Calculated properties

[r2SCAN meta-GGA] GaAl3W8 in Immm, orthorhombic: mean nearest-neighbour (NN) distance of gallium for a coordination number of 10 = 2.768 Å
[r2SCAN meta-GGA] Mo3Al2GaSb3 in Fmm2: mean nearest-neighbour (NN) distance of gallium for a coordination number of 10 = 2.844 Å